DFT-r2SCAN predicts that a (100)-oriented UHf3C4 surface [Pm-3m, no. 221] has a specific surface energy of 1.49 J m⁻².
r2SCAN+rVV10 predicts that a (10-13)-oriented CaWN2 surface [P63/mmc, no. 194] has a specific surface energy of 2.26 J m⁻².
DFT-r2SCAN predicts that a (100)-oriented Li4Ta3Mo4Re3N16 surface [Amm2, no. 38] (remark: may be polar) has a specific surface energy of 2.29 J m⁻².
DFT-r2SCAN predicts that a (110)-oriented BaPdSe2 surface [Cmcm, no. 63] has a specific surface energy of 0.35 J m⁻².